The La–Nb complex (La_Hf–Nb_Hf) in monoclinic HfO2 (P21/c, no. 14) (charge +2, spin 1, about C1 symmetry, nucleus: O with 1 O at 2.09 Å and 4 Hf at 2.20 to 2.51 Å, 8.06 Å from the atom with the most spin) was studied in r2SCAN on HSE06 geometries, where its ¹⁷O quadrupolar coupling constant CQ equals -6.80 MHz and its local spin population from Voronoi analysis equals 0.454 electrons.
A Zn-for-Zr substitution (Zn_Zr) in m-ZrO2 (charge -1, spin 1/2, about C1 symmetry, nucleus: O with 1 Zn at 2.00 Å and 2 Zr at 2.02 to 2.08 Å, 2.72 Å from the atom with the most spin) was studied in r2SCAN on HSE06 geometries (remark: this charge is never the stable one), where its ¹⁷O quadrupolar coupling constant CQ equals -1.86 MHz and its local spin population from Voronoi analysis equals 0.041 electrons.